Calculated properties

With RPBE//r2SCAN+rVV10, we obtain for the reaction GeH3SiH3(g) → GeH3* + SiH3* (dissociative adsorption) at the two atoms of one dimer (bare Si and bare Si) on (001)-oriented Si with an otherwise Cl-saturated 2×1 surface reconstruction (simulation cell of area 2.36 nm²) (remark: not checked against measurements) an initial-state adsorption energy ΔE_ads (negative if energetically favourable) of -0.08 eV and an E_rxn of the product vs. separated reactants of -1.47 eV.